Computed values

V2O3(SeO4)2 in C2/c
functional: r2SCAN + spin-orbit coupling
valence spin splitting: 0.00 meV
valence spin splitting coefficient α: 0.00 eV Å
conduction spin splitting: 0.00 meV
conduction spin splitting coefficient α: 0.00 eV Å

cadmium indium fluoride CdInF5 in C2/c
functional: r2SCAN + spin-orbit coupling
valence spin splitting: 0.00 meV
valence spin splitting coefficient α: 0.00 eV Å
conduction spin splitting: 0.00 meV
conduction spin splitting coefficient α: 0.00 eV Å

(XeF2)(IF5) in I4/m
functional: r2SCAN + spin-orbit coupling
valence spin splitting: 0.00 meV
valence spin splitting coefficient α: 0.00 eV Å
conduction spin splitting: 0.00 meV
conduction spin splitting coefficient α: 0.00 eV Å

Cu2HfTe2Se in C2/m
functional: r2SCAN + spin-orbit coupling
valence spin splitting: 0.00 meV
valence spin splitting coefficient α: 0.00 eV Å
conduction spin splitting: 0.00 meV
conduction spin splitting coefficient α: 0.00 eV Å